tetragonal Co$_{2}$Ga (I4/mmm) | r2SCAN meta-GGA | field gradient Vzz (Co) -2.31 ×10²¹ V/m² | field gradient's asymmetry (Co) 0.00 | quadrupole coupling size (Co) 23.4 MHz | highest NQR line (Co) 5.02 MHz | field gradient Vzz (Ga) -3.49 ×10²¹ V/m² | field gradient's asymmetry (Ga) 0.00
Y2FePtC (P4/mmm) | r2SCAN meta-GGA | field gradient Vzz (Y) -16.0 ×10²¹ V/m² | field gradient's asymmetry (Y) 0.04 | field gradient Vzz (Fe) -13.0 ×10²¹ V/m² | field gradient's asymmetry (Fe) 0.00 | field gradient Vzz (C) -2.37 ×10²¹ V/m² | field gradient's asymmetry (C) 0.00
trigonal Ca$_{2}$PdIn$_{6}$ (P$\bar{3}$m1) | r2SCAN meta-GGA | field gradient Vzz (Ca) 1.18 ×10²¹ V/m² | field gradient's asymmetry (Ca) 0.00 | quadrupole coupling size (Ca) 1.16 MHz | highest NQR line (Ca) 0.249 MHz | field gradient Vzz (In) -4.61 ×10²¹ V/m² | field gradient's asymmetry (In) 0.66
hexagonal Sc$_{4}$ZnC$_{2}$Bi (P$\bar{6}$m2) | r2SCAN meta-GGA | field gradient Vzz (Bi) -78.9 ×10²¹ V/m² | field gradient's asymmetry (Bi) 0.00 | quadrupole coupling size (Bi) 805 MHz | highest NQR line (Bi) 134 MHz